Simulation summary

formula	system	theory	remark	binding energy (positive if they attract) (C_O(+6) + N_O(-1) → C_O–N_O(+5)) [eV]
m-HfO2	complex of a C atom occupying an O lattice site and a N atom occupying an O lattice site	DFT (r2SCAN)	the host may rearrange around C_O–N_O(+5); the host may rearrange around C_O(+6); C_O(+6) may not be converged; a level of C_O–N_O may be missing	3.19